Calculated properties

| crystal | space group | system | theory | remark | common logarithm of the basal-plane net-transport diffusivity (not the tracer value) of whole formula units in cm²/s at 100 °C | common logarithm of the basal-plane net-transport diffusivity (not the tracer value) of whole formula units in cm²/s at 300 °C | common logarithm of the basal-plane net-transport diffusivity (not the tracer value) of whole formula units in cm²/s at 400 °C |
|---|---|---|---|---|---|---|---|
| Pd2Si | P-62m, hexagonal | 0.2 at.% excess Pd | PBEsol + transition-state theory with r2SCAN vibrations | the same calculation in r2SCAN missed its lab check on diffusion in compounds; the vibrations may not be converged with the k-points; a lower path may exist; may not be converged with the cell's size; the crystal distorts easily, so it may depend on the cell; may be far off, as the crystal is nearly unstable | -37.3 | -26.0 | -22.8 |